Calculated properties

* reduced-density amorphous InGaZnO4 (ρ = 5.53 g cm⁻³), In atom (neighbours O at 2.02, 2.11, 2.12, 2.13 and 2.21 Å; nearest metal Ga at 3.01 Å; 2.69 Å from the defect) at interstitial H (charge 0; as H on metal; nearest metals In at 2.1 Å, In at 2.7 Å, In at 2.8 Å, Zn at 3.0 Å and In at 3.4 Å): HSE06 on r²SCAN geometries (remark: a learned potential made the glass; this method's Ga and In couplings were 30 to 70% too small in two measured radicals; the isotropic part lacks core polarization; this form is never the stable one in HSE06) isotropic ¹¹⁵In hyperfine coupling -98.0 MHz, principal ¹¹⁵In hyperfine value (smallest in size) -95.0 MHz, principal ¹¹⁵In hyperfine value (middle in size) -95.0 MHz, principal ¹¹⁵In hyperfine value (largest in size) -102 MHz
* gaseous CoOF2, name: difluorooxocobalt: PBE0-D3(BJ)//ωB97X-D3(BJ) electronic energy of the sextet relative to the quartet 0.19 eV
* Ga2O3 in the amorphous state, O atom (neighbours Ga at 1.83 Å (which has 4 O), Ga at 1.88 Å (4 O), Ga at 2.01 Å (5 O)), pristine, quenched model 4: LAK ΔSCF on r²SCAN geometries (remark: not checked against measurements; a learned potential made the glass) core-level O 1s binding-energy shift (relative to its element's mean in the defect-free film) 0.38 eV
* rearrangement of Ti(NH3)Cl3* into Ti(HCl)(NH2)Cl2* on the N/Ti termination of TiN(100): r²SCAN+rVV10//rev-vdW-DF2 (remark: this method puts whole depositions too far uphill) reaction energy (each species adsorbed separately) 1.26 eV
* reaction Si3H8* → SiH3SiH2* + SiH3* on Si-terminated tetragonal MoSi2(112) precovered with 12.1 O per nm², periodic surface cell of 1.24 square nanometres: r²SCAN+rVV10//rev-vdW-DF2 (remark: the same calculation in rev-vdW-DF2 missed its lab check on clean surfaces' barriers; the layer has a lower arrangement that the search missed; the surface itself rearranges; may include a further rebuilding of the surface; a lower path, on which other bonds change too, may exist; only an estimate, as no saddle converged) energy of the transition state relative to the gas-phase reactant 0.58 eV
* gas-phase dissociative ionization e⁻ + PHMe → PH + CH3⁺ + 2 e⁻: PBE0-D3(BJ)//ωB97X-D3(BJ) (remark: not checked against measurements) thermochemical threshold energy at 0 K 12.86 eV
* gas-phase reaction NFCl2 → NFCl + Cl: a collision-limit estimate on r²SCAN-D4//PBE0-D3(BJ) (remark: not checked against measurements) log10 of an upper bound on the high-pressure rate constant in s⁻¹ (200 °C) 1.7, log10 of an upper bound on the high-pressure rate constant in s⁻¹ (300 °C) 4.3, log10 of an upper bound on the high-pressure rate constant in s⁻¹ (400 °C) 6.2
* benzotriazole adsorbed on a free monolayer of MoS2, adsorbed as the whole molecule, 0.72 per square nanometre: r²SCAN+rVV10 (remark: not checked against measurements) adsorption energy (negative if bound) -0.63 eV
* gaseous AlH2Ph, name: dihydrido(phenyl)aluminium: CCSD(T)//ωB97X-D3(BJ) (remark: not checked against measurements) vertical ionization energy 9.37 eV, adiabatic ionization energy 9.03 eV, vertical electron affinity 0.20 eV, adiabatic electron affinity 0.45 eV, anion vertical detachment energy 1.04 eV
* HF adsorbed on Si-terminated Mo5Si3(110): rev-vdW-DF2 (remark: this method missed its lab check on binding energies) harmonic free energy of adsorption at 10 Pa (200 °C) 0.71 eV, harmonic free energy of adsorption at 10 Pa (300 °C) 0.89 eV, harmonic free energy of adsorption at 10 Pa (400 °C) 1.07 eV
* low quartz (SiO2), Pt_Si center, charge +1, spin 1/2, about C2 symmetry, nucleus: Si with 4 O at 1.60 to 1.62 Å, 5.63 Å from the atom with the most spin, mean of 2 alike: DD-PBE0 on HSE06 geometries (remark: the ground state is unsure; the isotropic part lacks core polarization) isotropic ²⁹Si hyperfine coupling a 0.57 MHz, axial ²⁹Si hyperfine coupling b (A∥ = a + 2b) -0.14 MHz
* amorphous In-Ga-O with In:Ga = 1:2, Ga atom (neighbours O at 1.85, 1.89, 2.04 and 2.08 Å; H at 1.63 Å; nearest metal Ga at 3.00 Å; 1.63 Å from the defect) at an O vacancy holding one H (charge -1; as H on metal; the missing O was bonded to 2 In and 2 Ga; nearest metals Ga at 1.9 Å, Ga at 2.4 Å, In at 2.5 Å, In at 2.6 Å and In at 2.7 Å): HSE06 ΔSCF on r²SCAN geometries (remark: not checked against measurements; a learned potential made the glass; metals trap two of the electrons, and in HSE06 such forms are almost never as stable as charge +1; without the cell's charged background, about 0.2 eV higher per unit of positive charge) core-level Ga 2p binding-energy shift (relative to its element's mean in the defect-free film) 0.01 eV